Crystal; System; Method; Remark; Result
dissociative ionization channel e⁻ + GeH₂Cl → GeH₂⁺ + Cl + 2e⁻ (gas phase, cation as an ion–neutral complex); -; ωB97M-V//ωB97X-D3(BJ); not checked against measurements; thermochemical threshold energy at 0 K 11.72 eV
S in place of one Ir atom 2.2 Å below the stepped Ir(211) surface; -; BEEF-vdW on rescaled rev-vdW-DF2 geometries; "the same calculation in rev-vdW-DF2 missed its lab check on pure metals; metastable, as the impurity lies over 1 eV lower away from the site"; "substitution energy (S taken from gaseous H2S minus H2, Ir returned to solid Ir) 2.00 eV; segregation energy (from the like site 4.6 Å deep, negative if this site is favored) -0.56 eV"
O vacancy capturing one H in amorphous Ga-Zn-O (Ga:Zn = 1:2); charge -1, with H bonded to Ga at 1.56 Å, and 2.47 Å from the nearest O; r2SCAN meta-GGA; "a learned potential made the glass; this method's wavenumbers just missed their lab check"; "highest harmonic wavenumber of H 1862 cm-1; Bader charge of H -0.41 e"
amorphous InGaZnO₄ cooled from the melt at 270 K/ps; Ga atom (bonded to 4 O at 1.84 to 1.91 Å), defect-free, quenched sample 6; r2SCAN meta-GGA; "such values missed their lab check; a learned potential made the glass"; "quadrupole coupling C_Q of ⁷¹Ga 13.6 MHz; field-gradient asymmetry η 0.77"